Computed values

When a surface Al atom (bonded to 3 O, and to O of the adsorbate; 0.3 Å above the adsorbate-free surface's top heavy atom) beside intact adsorbed EtCOOH on bare α-Al2O3(0001) (coverage 0.73 per nm²) is calculated with HSE06 ΔSCF on r2SCAN+rVV10 geometries (remark: at best metastable, as a reacted form is lower), the Al 2p3/2 BE shift from the substrate signal is -0.07 eV.
When a surface Al atom (bonded to 6 Ni and 4 Al, and to I of the adsorbate; 0.1 Å below the adsorbate-free surface's top heavy atom) beside reacted HI (split into I (on Al and Ni) and H (on Ni)) on pristine NiAl(110) (adsorbed at a surface density of 1.08 × 10¹⁴ per cm²) is calculated with r2SCAN ΔSCF on r2SCAN+rVV10 geometries (remark: its lab check passed, but had no case like this; other products may be lower), the Al 2p3/2 BE shift from the substrate signal is 0.58 eV, the Al 2p3/2 XPS shift due to initial-state effects, measured from the substrate's own peak is 0.71 eV and the relaxation contribution to the Al 2p3/2 chemical shift with respect to the substrate peak is -0.13 eV.
When an Al atom (bonded to 4 C) of intact adsorbed Al2Me6 on α-cristobalite SiO2(101) with 4.9 Q³ silanols/nm² (adsorbed at a surface density of 0.61 × 10¹⁴ per cm²) is calculated with PBEsol ΔSCF on r2SCAN+rVV10 geometries (remark: not checked against measurements; partly dissociated, with a bond stretched by over 18%), the core-level Al 2p3/2 binding-energy shift (relative to Al bonded to 4 C in gaseous Al2Me6) is -0.83 eV.
We ran RPBE ΔSCF on r2SCAN+rVV10 geometries on a surface Al atom (bonded to 6 Ru and 4 Al, and to As of the adsorbate; level with the adsorbate-free surface's top heavy atom) beside reacted AsH3 (split into AsH (on Al and Ru) and 2 × H (on Ru)) on bare RuAl(110) (coverage 1.00 per nm²) (remark: its lab check passed, but had no case like this; other products may be lower) and found that its Al 2p3/2 BE shift from the substrate signal is 0.41 eV.
When an Al atom (in AlClH2N; bonded to N and Cl, and to 2 N of the surface) of the adsorbed product of the step N-AlMeCl* + NH3 → N-AlCl(NH2)* + CH4 (earlier: AlMe2Cl monomer binds at N-H and loses Me as CH4) on AlN(10-10) with one NH2 on each surface Al atom and one H on each surface N atom (adsorbed at a surface density of 1.08 × 10¹⁴ per cm²) is calculated with PBEsol ΔSCF on r2SCAN+rVV10 geometries (remark: not checked against measurements; the product may have lower forms), the shift in Al 2p3/2 binding energy from that of Al bonded to 2 C and Cl in gas-phase dimethylaluminum chloride (DMAC) is -2.47 eV.